First-principles data

When TlSe-type InGaTe₂ is calculated with r2SCAN+rVV10, the dNN(Ga–Te) is 2.65 Å and the nearest-neighbour In–In distance is 3.37 Å.